DFT results

crystal, system, theory, remark, result
free-standing (101) slab of polar orthorhombic (Pca21) Hf0.5Zr0.5O2 with 12 cation layers, "polar axis c, Hf and Zr in alternate planes, with 1 × (OH⁻ added on the positive face and H⁺ added on the negative face) per 37 Å² cell", r2SCAN+rVV10, not checked against measurements, "effective co-ordination number of cation layer 7, counting inwards from the face with positive bound polarisation charge 6.8; effective co-ordination number of cation layer 8, counting inwards from the face with positive bound polarisation charge 6.8; effective co-ordination number of cation layer 9, counting inwards from the face with positive bound polarisation charge 6.8; effective co-ordination number of cation layer 10, counting inwards from the face with positive bound polarisation charge 6.8; effective co-ordination number of cation layer 11, counting inwards from the face with positive bound polarisation charge 6.5; effective co-ordination number of cation layer 12, counting inwards from the face with positive bound polarisation charge 5.0"
a free-standing (110) film of 7 cation layers cut from monoclinic (P21/c) ZrO2, bare, r2SCAN+rVV10, not checked against measurements, "effective coordination number (ECN) in cation layer 7, counting from the face with higher E_vac 5.3"
free-standing (101) slab of polar orthorhombic (Pca21) HfO2 with 8 cation layers, "polar axis c, with 1 × (O²⁻ added on the positive face and O²⁻ taken off on the negative face) per 36 Å² cell", r2SCAN+rVV10, not checked against measurements, "effective co-ordination number of cation layer 7, counting inwards from the face with positive bound polarisation charge 6.2; effective co-ordination number of cation layer 8, counting inwards from the face with positive bound polarisation charge 4.6"